[RPBE] single tantalum adatom on bare TiN(111) ending in Ti (remark: the same calculation in r2SCAN+rVV10 missed its lab check on barriers; the program warned about an electronic state; the slab's magnetism may be an artefact): lowest hopping diffusion barrier = 0.211 eV
[r²SCAN+rVV10] lone Cu adatom on the Si-alloyed Ta(110) surface, with Si in 25% of top-layer sites (remark: not checked against measurements; the added element's arrangement is assumed): lowest hopping diffusion barrier = 0.693 eV, E_a for exchange with a surface atom = 0.729 eV
[rev-vdW-DF2] lone copper adatom on monolayer MoTe2 (remark: the same calculation in r2SCAN+rVV10 missed its lab check on barriers): lowest hopping diffusion barrier = 0.219 eV
[PBEsol] isolated W adatom on Cu(111) (remark: the same calculation in r2SCAN+rVV10 missed its lab check on barriers): lowest hopping diffusion barrier = 0.026 eV